First-principles data

Task: estimate the rev-vdW-DF2 result for CH<sub>2</sub>CC* dissociation to CHCC* + H* at the (110) surface of molybdenum (remark: not checked against measurements).
Answer: energy of reaction with all species adsorbed separately -0.41 eV

Task: estimate the rev-vdW-DF2//r2SCAN+rVV10 result for the reaction C3H8ClSi* + H2O → SiMe3Cl + OH* at a full inhibitor layer of chlorotrimethylsilane (bound by SiMe3Cl → SiC3H8Cl* + ½ H2; 1.9 per nm²) on bare Ru(0001) (1.57 nm² cell) (remark: r2SCAN+rVV10 missed its lab check on layers' densities and losses; some of the layer's molecules broke further as it was packed; the reference surface relaxed to a lower form; the surface rearranged as it relaxed).
Answer: final-state energy with products adsorbed, relative to reactants at infinite separation -0.12 eV, E(separated products) − E(separated reactants) 0.10 eV, energy of the separated products relative to the separated reactants, with surface annealing -0.13 eV and gaseous product desorption energy 0.22 eV